With r2SCAN+rVV10, we obtain for C12H14Cl2N2Pd in P-1 a principal EFG component V$_{zz}$ at the N site of -4.13 ×10²¹ V/m², a quadrupole asymmetry parameter for nitrogen of 0.14, an absolute value of eQV_zz/h at the nitrogen nucleus of 2.04 MHz, a frequency of the uppermost N NQR line of 1.60 MHz, a principal EFG component V$_{zz}$ at the Cl site of 18.7 ×10²¹ V/m² and a quadrupole asymmetry parameter for chlorine of 0.11.
Calculations on Eu$_3$Ta$_2$N$_6$ in I4/mmm with DFT-r2SCAN yield a J$_s$ of 1.39 T and a spin polarization at E$_F$ of 100 %.